Calculated properties

## ZrNi$_{4}$Ag intermetallic (F$\bar{4}$3m, no. 216), under biaxial strain of +1.2% in the (001) plane
DFT-HSE06 results
computed band-gap energy: 0.00 eV

## NaLiMgTe$_{2}$ (sodium lithium magnesium telluride) (P3m1, no. 156)
DFT-PBEsol results
static dielectric constant: 9.7

## IrTiCu$_{6}$ intermetallic (P4/mmm, no. 123)
PET-MAD-S 1.6 (machine-learned potential) results
compression modulus: 159 GPa

## Mn$_{2}$CoAl intermetallic (F$\bar{4}$3m, no. 216), uniaxial [001] strain of -1%
HLE17 results
computed band-gap energy: 0.00 eV